First-principles data

Within r2SCAN+rVV10//rev-vdW-DF2, HCHO/Ru(0001) with 1.9 EtCp nm⁻² preadsorbed (1.59 nm² cell) (remark: the same calculation in rev-vdW-DF2 missed its lab check on clean surfaces; the clean surface's cell may differ in width) is found to have a change in adsorption energy from the clean surface (positive if weaker) of 0.12 eV.
H2 on F-precovered Mo(110) (10.7 F/nm²) (1.12 nm² cell) was studied in rev-vdW-DF2 (remark: this method missed its lab check on clean surfaces; an adsorbed state may be short-lived; it may split as it lands; the layer has a lower arrangement that the search missed), where its change in adsorption energy from the clean surface (positive if weaker) equals 0.10 eV.